{"formula": "Si: the Si(001) surface with 2 Cl and 1 O added, structure ccdd25", "xc": "r²SCAN", "energy relative to the starting structure [eV]": -1.51}
{"formula": "HfO2: polar orthorhombic HfO2 with 1 Al, 1 La and 1 O added, and 2 Hf removed, in charge state −2, structure 627913", "xc": "r²SCAN", "energy relative to the starting structure [eV]": -0.56}